Simulation summary

Compound	Space group	Method	Si–neighbour distance averaged over the 3 closest atoms [Å]	Ge–neighbour distance averaged over the 3 closest atoms [Å]
Ge3N4Si	Pm, monoclinic	DFT-r2SCAN	1.745	1.849